Calculated properties

Within transition-state theory on HSE06-D3(BJ)//r2SCAN+rVV10 (no better than guessing on published processes), the initial uptake of methoxo(methyl)bis(methylcyclopentadienyl)hafnium with no inhibitor on amorphous MoO3 with 4.1 OH per nm² (a model of molybdenum's native oxide) versus amorphous SiO2 with 4.1 OH per nm² (precursor at 10 Pa) (remark: r2SCAN+rVV10 missed its lab check on sticking probabilities; first steps on ideal surfaces, not a film's selectivity; one patch of a glass that a learned potential made; the reference surface relaxed to a lower form; the slab has a lower form; this approach missed its lab check on selectivity; uptake on oxidised Mo is rough) is found to have a log10 of the uptake rate on oxidised Mo over that on SiO2 (150 °C) of -0.1, a log10 of the uptake rate on oxidised Mo over that on SiO2 (250 °C) of -0.7 and a log10 of the uptake rate on oxidised Mo over that on SiO2 (350 °C) of -0.8.
Al(C2H5)3(ads) on (Al,Ni)-terminated NiAl(110) with C2H5(ads) already present at 5.3 nm⁻² (0.94 nm² cell) was studied in rev-vdW-DF2 (remark: this method missed its lab check on clean surfaces; the layer rearranges into a lower form than its reference; an adsorbed state may be short-lived), where its adsorption energy (negative if bound) equals -0.65 eV.
Within r2SCAN+rVV10, a C atom (in C2H6Al; bonded to 3 H and Al) of reacted AlMe2Cl (split into C2H6Al (on Al and O) and Cl (on Al)) on bare a-Al2O3 (coverage 0.90 per nm²) (remark: one small patch, and a learned potential made the glass; other products may be lower) is found to have a bond length C-H of 1.09 Å, a bond length C-Al of 1.93 Å and a height above the adsorbate-free surface's top heavy atom of 2.8 Å.
Within PW6B95-D3(BJ)//ωB97X-D3(BJ), the gas-phase silylation Pt(CH3)2(cod) + Si2H6 → Pt(SiH3)(CH3)(cod) + SiH3CH3 (cod: 1,5-cyclooctadiene) (remark: not checked against measurements) is found to have a reaction enthalpy at 298 K of -92.2 kJ/mol.
Within r2SCAN-D4//ωB97X-D3(BJ), the gas-phase dissociative ionization e⁻ + TMCTS → C4H15O4Si4 (SMILES C[Si]1O[SiH](C)O[SiH](C)O[SiH](C)O1) + H⁺ + 2 e⁻ (parent molecule: 2,4,6,8-tetramethylcyclotetrasiloxane) (remark: not checked against measurements) is found to have a thermochemical threshold energy at 0 K of 17.44 eV.
An O atom (bonded to 2 In and 1 Zn; to 3 In and 1 Zn without the defect; 3.28 Å from the defect) at an O vacancy (charge 0; the missing O was bonded to 3 In and 1 Ga; nearest metals Ga at 1.6 Å, In at 1.8 Å, In at 2.4 Å, In at 2.7 Å and In at 3.4 Å) in a-InGaZnO (In:Ga:Zn = 3:1:1) was studied in r2SCAN (remark: not checked against measurements; a learned potential made the glass; with the core hole its sign may differ), where its initial-state O 1s binding-energy shift (relative to its element's mean in the defect-free film) equals -0.39 eV and its initial-state O 1s binding-energy shift (relative to the same atom without the defect) equals -0.07 eV.
Within ωB97M-V without VV10//ωB97X-D3(BJ), gaseous V(OH)4 (name: tetrahydroxovanadium) is found to have a dipole moment of 2.07 D.
the reaction Ru(dmpd)2(g) + 14 (CH3)2NNH2(g) → Ru(s) + 14 CH3NCH2(g) + 14 HCN(g) + 25 H2(g) (dmpd: 2,4-dimethylpentadienyl) was studied in rev-vdW-DF2 (remark: this method missed its lab check, putting depositions too far uphill), where its electronic reaction energy equals 26.92 eV, its reaction free energy with each gas at 1 bar (200 °C) equals -6.57 eV, its reaction free energy with each gas at 1 bar (300 °C) equals -12.07 eV and its reaction free energy with each gas at 1 bar (400 °C) equals -17.63 eV.
Within r2SCAN, interstitial boron in alpha-Si3N4 in No. 159 is found to have a Bader charge of the B atom (defect charge +3) of 2.25 e, a Bader charge of the B atom (defect charge +2) of 1.56 e, a Bader charge of the B atom (defect charge -1) of -0.37 e, a Bader charge of the B atom (defect charge -2) of -1.37 e and a Bader charge of the B atom (defect charge -3) of -1.66 e.
Within r2SCAN+rVV10, the Ruddlesden-Popper phase Ca2ZrO4 ((001) film at +2% biaxial strain, space group Pbca, the ideal Ruddlesden-Popper cell's axes a ≤ b) (remark: not checked against measurements) is found to have a lattice constant a of 4.131 Å, a lattice constant b of 4.131 Å, a lattice constant c of 11.579 Å, a volume per formula unit of 98.80 Å³ and a mean bond angle at the anions that join octahedra of 148.5 degrees.
Within r2SCAN+rVV10, an unsupported 6-cation-layer (001) slab cleaved from ferroelectric o-Hf0.5Zr0.5O2 (Pca21) (polar axis c, Hf and Zr in alternate planes, 1×2 cell, with 2 × (OH⁻ added on the positive face and H⁺ added on the negative face), doped with 1 Ge for Hf per 53 Å² cell, dopants in the outermost cation layer at the polarization's negative face) (remark: not checked against measurements; includes a lasting rearrangement of the host) is found to have a mean effective coordination number of Ge of 4.0, a mean bond length of Ge of 1.762 Å, a mean Bader charge of Ge of 2.45 e and a mean change in the bond vectors far from the dopants of 0.01 Å.
RhCl3 + Al(C2H5)3 → Rh(C2H5)Cl2 + Al(C2H5)2Cl (gas-phase ligand exchange) was studied in ωB97M-V//ωB97X-D3(BJ) (remark: not checked against measurements; a ground state's spin is unsure), where its reaction enthalpy at 298 K equals -204.0 kJ/mol, its Gibbs energy of reaction at 100 °C and 1 bar equals -202.7 kJ/mol, its Gibbs energy of reaction at 200 °C and 1 bar equals -203.2 kJ/mol, its Gibbs energy of reaction at 300 °C and 1 bar equals -203.8 kJ/mol and its Gibbs energy of reaction at 400 °C and 1 bar equals -204.5 kJ/mol.
the aqueous conversion of [Hg(C2H5NO2)(OH)]⁺ (distorted T-shaped, singlet, ligand bound by 1 amine N and 1 carboxyl O, protonated at carboxyl O) to [Hg(C2H5NO2)(OH)(H2O)]⁺ (T-shaped, singlet, ligand bound by 1 carboxyl O, protonated at amine N) (balanced by liquid water; ligand, in any protonation state: glycinate) was studied in ωB97M-V/SMD//B3LYP-D4 with no outer waters (remark: not checked against measurements), where its standard Gibbs energy change at 25 °C equals 10.7 kJ/mol.
Within HSE06 ΔSCF on r2SCAN geometries, an O atom (of a hydroxyl; neighbours Ga at 1.87 Å (which has 4 O), Zn at 2.00 Å (4 O); H at 0.989 Å; 0.99 Å from the defect) at interstitial H (charge +1; as a hydroxyl; nearest metals Ga at 2.3 Å, Zn at 2.4 Å, Zn at 2.5 Å, Ga at 2.6 Å and Zn at 3.2 Å) in amorphous InGaZnO4 (cooled at 3 K/ps) (remark: a learned potential made the glass; without the cell's charged background, about 0.2 eV higher per unit of positive charge) is found to have a core-level O 1s binding-energy shift (relative to its element's mean in the defect-free film) of 1.52 eV.
the SiI3⁺ + Br + 2e⁻ channel in electron ionization of gaseous SiBrI3 was studied in ωB97M-V//ωB97X-D3(BJ) (remark: not checked against measurements), where its thermochemical threshold energy at 0 K equals 10.78 eV.
dissociation of adsorbed H2O2 into 2 adsorbed OH on Ir(111) was studied in RPBE//rev-vdW-DF2, where its activation barrier from the adsorbed reactant equals 0.14 eV and its energy of the transition state relative to the gas-phase reactant equals 0.07 eV.